crystal  symmetry  system  functional  remark  result
the gas-phase reaction NH3 + SiH(NH2)3 → H2 + Si(NH2)4  -  second reactant: a molecular model of a hydride on nitride; surface modeled: silicon nitride  PBE0-D3(BJ)//ωB97X-D3(BJ)  not checked against measurements  activation enthalpy ΔH‡ at 298 K for the singlet pathway from isolated reactants 120.4 kJ/mol
ZnGaInO4  P2/m, no. 10  complex of substitutional fluorine on the oxygen site and substitutional nitrogen on the oxygen site, Ga and Zn ordered in rows, charge +1, spin 1/2, on the O site with 2 Ga and 2 Zn at a mean 2.03 Å and the O site with 3 In and 1 Zn at a mean 2.12 Å, about Cs symmetry, nucleus: O with 2 Ga at 1.88 to 2.21 Å and 2 Zn at 1.96 to 1.98 Å, 2.79 Å from the atom with the most spin, mean of 2 alike  hybrid DFT (HSE06)  -  smallest-magnitude principal value of the ¹⁷O hyperfine tensor -8.32 MHz; intermediate-magnitude principal value of the ¹⁷O hyperfine tensor -8.50 MHz; ¹⁷O A-tensor eigenvalue of largest magnitude -25.8 MHz; core contribution to the ¹⁷O Fermi contact term 4.46 MHz
β-ZrF4(100) slab with one ZrF4 unit added  -  reaction Zr(hfac)3* + F* → ZrF(hfac)3(g) at the added Zr atom (originally bonded to 6 F), 1.54 nm² surface cell  r²SCAN+rVV10  not checked against measurements; crowded by its periodic images  desorption energy (E_des) of the etch product 2.80 eV
4H-SiC  P63mc  N on C's site next to P on Si's site, 4H polytype, charge 0, on the C site with 4 Si at 1.88 to 1.90 Å and the Si site with 4 C at 1.88 to 1.89 Å, atom: C with 1 P at 1.81 Å and 3 Si at 1.88 to 1.91 Å, 1.8 Å from the defect  PBEsol ΔSCF on r²SCAN geometries  such values missed their lab check  C 1s core-level shift relative to the same site in the perfect crystal 0.54 eV; C 1s BE shift referenced to the mean over C sites in the pristine host 0.52 eV
thermal ALD of RuSi on Ru/Si-terminated CsCl-type RuSi(110) from RuF5, then SiH3CH3  -  doses: 10 Pa for 2 s then 100 Pa for 10 s, with 5 s purges  a mean-field microkinetic model on r²SCAN+rVV10//rev-vdW-DF2 (worse than guessing on published processes)  this model missed its lab check; some by-products' volatility is assumed; saturation is unsure, as dense layers rebuild the surface; self-limited growth, off the film's composition, with solid C favoured; the amount may depend on the film's assumed reach  net growth per cycle (GPC) of Ru at 400 °C 0.17 atoms/nm²; net growth per cycle (GPC) of Si at 400 °C 0.25 atoms/nm²
alpha-BeO  -  substitutional silicon on the oxygen site  hybrid DFT (HSE06)  not converged with the cell's size; an unsure finite-size correction; the host's gap may be too narrow  charge-state transition level (6+/4+) referenced to the VBM 1.92 eV; charge-state transition level (6+/4+) under the CBM 7.64 eV
Al7BN8  Cm, no. 8  zinc interstitial, chemically ordered alloy  hybrid DFT (HSE06)  a lower state may be missing; the guest may have taken a host atom's site; this method missed its lab check on levels  zero-phonon line energy E_ZPL for capture of a hole by the defect with charge +1 2.83 eV; reorganization energy for hole capture by the q = +1 defect 1.36 eV; mean phonon energy E_ph for capture of a hole by the +1 charge state 87 meV; Huang–Rhys factor (lower bound) for hole capture in the +1 charge state 15.6; crossing-point barrier for nonradiative multiphonon hole capture by the center in charge state +1 0.39 eV; PL peak position for radiative hole capture by the +1 charge state 1.46 eV
SiMe3(NHSiMe3) adsorbed on Si0.5Ge0.5(100)-(2×1), with one H on each dimer atom  -  associative (non-dissociative) adsorption at 0.82 nm⁻²  RPBE-D3//r²SCAN+rVV10  not checked against measurements; one random arrangement of the alloy  adsorption energy (negative if bound) -0.52 eV
aqueous conversion of [ScCl(OH)(H2O)4]⁺ (octahedral, singlet) to [ScCl(OH)(H2O)5]⁺ (pentagonal bipyramidal, singlet)  -  equation balanced using liquid H2O  ωB97M-V/SMD//B3LYP-D4 with no outer waters  not checked against measurements  standard Gibbs energy difference (products − reactants) at 25 °C 16.6 kJ/mol
the aqueous cleavage of the Si-C bond of Si(CH2SiH3)2F-CH2SiH3 (a cluster model of SiC or SiCO) by F⁻  -  3 further explicit waters, etchant at 1 mol/L, associative path  ωB97M-V/SMD//B3LYP-D4  this method missed its lab check  ΔG(separated reactants → reactant complex) at 25 °C 33.4 kJ/mol; Gibbs free energy of the first transition state (Si-F bond formation) relative to the separated reactants at 25 °C 36.6 kJ/mol; Gibbs free energy of the intermediate (adduct) relative to the separated reactants at 25 °C 34.2 kJ/mol; free energy of the second transition state (Si–C bond breaking, 2 hydrogen transfers) with respect to the isolated reactants at 25 °C 157.8 kJ/mol; product-complex free energy at 25 °C, referenced to the free reactants -54.3 kJ/mol
the reaction CH3CH2CH3* → CH3CH2CH2* + H* on Si-terminated IrSi(011) (axes b < a < c)  -  -  RPBE//rev-vdW-DF2  -  E_a,app (from the gas-phase reactant) 1.48 eV
α-cristobalite SiO2(101) with 4.9 single silanols per nm²  -  reaction O-H* + AlMe3 → O-AlMe2* + CH4 (first ligand exchange), 1.63 nm² cell  transition-state theory on ωB97M-V//r²SCAN+rVV10 with a CCSD(T) cluster correction  r2SCAN+rVV10 missed its lab check on barriers  log10 of the gas-surface reaction rate in s⁻¹ per free site at a reactant gas pressure of 1 Torr and 200 °C 4.3; log10 of the gas-surface reaction rate in s⁻¹ per free site at a reactant gas pressure of 1 Torr and 300 °C 3.5; log10 of the gas-surface reaction rate in s⁻¹ per free site at a reactant gas pressure of 1 Torr and 400 °C 3.0; log10(k/s⁻¹) from the adsorbed state at 100 °C 5.7; log10(k/s⁻¹) from the adsorbed state at 200 °C 7.3; log10(k/s⁻¹) from the adsorbed state at 300 °C 8.3
the reaction Mo(NH)(CO)* → Mo(CO)* + NH* on Mo/N-terminated β-Mo2N(001)  -  -  harmonic transition-state theory on optB88-vdW//rev-vdW-DF2  the same calculation in rev-vdW-DF2 missed its lab check on barriers  200 °C forward rate constant, log10(k/s⁻¹) 4.2; 300 °C forward rate constant, log10(k/s⁻¹) 5.9; 400 °C forward rate constant, log10(k/s⁻¹) 7.1; 300 °C reverse rate constant per site at unit coverages, log10(k/s⁻¹) 9.1
Al7InN8  Cm, no. 8  substitutional ruthenium on the aluminum site, ordered-alloy cell, site 4b, N coordination number 4, mean interatomic distance to these N atoms 1.90 Å  DFT (r2SCAN)  this charge state isn't settled  Bader charge on Ru for defect charge state q = -1 0.72 e
clean (0001) facet of Ru  -  HfCl4 adsorbed on a full inhibitor layer of 1,2,4-triazole (bound by triazole → C2H3N3*; 3.8 per nm²), 1.57 nm² supercell  transition-state theory on optB88-vdW//r²SCAN+rVV10  not checked against measurements; with estimated vibrations  k_B T² d ln k_des/dT for molecular desorption at 250 °C 2.28 eV; log10 k_des (k_des in s⁻¹) for desorption of the intact molecule at 150 °C -9.5; log10 k_des (k_des in s⁻¹) for desorption of the intact molecule at 250 °C -4.3; log10 k_des (k_des in s⁻¹) for desorption of the intact molecule at 350 °C -0.8
rutile TiO2 with 7 Ti replaced by Ge in a supercell of 8 formula units  -  disorder modeled by one quasirandom supercell at zero stress  r²SCAN+rVV10  not checked against measurements  formation energy ΔE_f with respect to 0.125 TiO2 + 0.875 GeO2, both in the rutile structure 40.1 meV per formula unit